Crystal	System	Method	Remark	Result
clean TiN(100) surface	reaction C8H10N* + H2 → PhNMe2 + H* at a full inhibitor layer of N,N-dimethylaniline (bound by PhNMe2 → C8H10N* + ½ H2; 2.2 per nm²), 1.78 nm² cell, gas at 10 Pa	transition-state theory on r2SCAN+rVV10	this method missed its lab check on layers' densities and losses	log10 of the rate constant of desorption of the gaseous product in s⁻¹ (250 °C) 5.2; log10 of the reaction probability per collision (250 °C) -9.3
OH-covered m-HfO2(-111) (terminal hydroxyls: 2.3 nm⁻², bridging hydroxyls: 2.3 nm⁻²)	reaction O-H* + MoCl5 → O-MoCl4* + HCl at a full inhibitor layer of (dimethylamino)trimethylsilane (bound by SiMe3(NMe2) + H* → SiC3H9* + C2H7N; 3.1 per nm²), less one molecule per cell,, 1.31 nm² cell, gas at 10 Pa	transition-state theory on rev-vdW-DF2//r2SCAN+rVV10	not checked against measurements; from a constrained structure, not a true saddle; the reference layer relaxed to a lower form; with estimated vibrations	log10 of the net rate per site in s⁻¹, ignoring competing reactions (250 °C) 2.3; log10 of the net rate per site in s⁻¹, ignoring competing reactions (400 °C) 2.0; log10 of the net rate per site in s⁻¹, ignoring competing reactions (550 °C) 1.8
W(110) (clean surface)	reaction MoOCl4 → MoOCl3* + Cl* at a full inhibitor layer of butanethiol (bound by BuSH → C4H9S* + ½ H2; 6.1 per nm²), less one molecule per cell,, 1.48 nm² cell, gas at 10 Pa	transition-state theory on r2SCAN+rVV10	not checked against measurements; from a constrained structure, not a true saddle; other bonds change too; the inhibitors move aside, over an unknown barrier; the product can fall back, so it assumes a further step that takes 1 s; the reference layer relaxed to a lower form; with estimated vibrations	log10 of the net rate per site in s⁻¹, ignoring competing reactions (250 °C) 3.0; log10 of the net rate per site in s⁻¹, ignoring competing reactions (400 °C) 2.3; log10 of the net rate per site in s⁻¹, ignoring competing reactions (550 °C) 1.9
Ru(0001) (clean surface)	reaction RuO4 → RuO4* (between the inhibitors) at a full inhibitor layer of butanoic acid (bound by nPrCOOH → C4H7O2* + ½ H2; 6.3 per nm²), 1.57 nm² cell, gas at 10 Pa	transition-state theory on r2SCAN+rVV10	not checked against measurements; from a constrained structure, not a true saddle; the adsorbed precursor is ionized, so this holds only at about one per cell; the inhibitors move aside, over an unknown barrier; the top may be a constrained point on the way into the layer; with estimated vibrations	log10 of the net rate per site in s⁻¹, ignoring competing reactions (150 °C) -21.2; log10 of the net rate per site in s⁻¹, ignoring competing reactions (250 °C) -17.0; log10 of the net rate per site in s⁻¹, ignoring competing reactions (350 °C) -14.2
amorphous SiO2 film surface with an areal OH density of 4.1/nm²	(cyclopentadienyl)tris(dimethylamido)hafnium adsorbed on a full inhibitor layer of (dimethylamino)dimethyl(octyl)silane (bound by SiMe2(nOct)(NMe2) + H* → SiC10H23* + C2H7N; 2.8 per nm²), 1.45 nm² cell	transition-state theory on rev-vdW-DF2//r2SCAN+rVV10	not checked against measurements; one patch of a glass that a learned potential made; the slab has a lower form; with estimated vibrations	Arrhenius activation energy of molecular desorption (250 °C) 0.88 eV; log10 of the rate constant of molecular desorption in s⁻¹ (150 °C) 8.6; log10 of the rate constant of molecular desorption in s⁻¹ (250 °C) 10.6; log10 of the rate constant of molecular desorption in s⁻¹ (350 °C) 12.0
Cu(111) (clean surface)	dimethylbis(methylcyclopentadienyl)hafnium adsorbed on a full inhibitor layer of aniline (bound by aniline → C6H6N* + ½ H2; 5.4 per nm²), 1.48 nm² cell, gas at 10 Pa	transition-state theory on rev-vdW-DF2//r2SCAN+rVV10	not checked against measurements; with estimated vibrations	log10 of the equilibrium fractional coverage by the intact molecule, ignoring reactions (250 °C) -10.9
amorphous Al2O3 film surface with an areal OH density of 7.2/nm²	WOCl4 adsorbed on a full inhibitor layer of (dimethylamino)trimethylsilane (bound by SiMe3(NMe2) + H* → SiC3H9* + C2H7N; 2.7 per nm²), 1.11 nm² cell	transition-state theory on optB88-vdW//r2SCAN+rVV10	not checked against measurements; one patch of a glass that a learned potential made; the slab has a lower form; with estimated vibrations	Arrhenius activation energy of molecular desorption (400 °C) 0.74 eV; log10 of the rate constant of molecular desorption in s⁻¹ (250 °C) 9.6; log10 of the rate constant of molecular desorption in s⁻¹ (400 °C) 11.2; log10 of the rate constant of molecular desorption in s⁻¹ (550 °C) 12.2